| compound | symmetry | method | states at Fermi level with spin-orbit coupling [per eV per atom] |
|---|---|---|---|
| Ge6 Ir7 Sc4 | Im-3m | r2SCAN meta-GGA | 0.42 |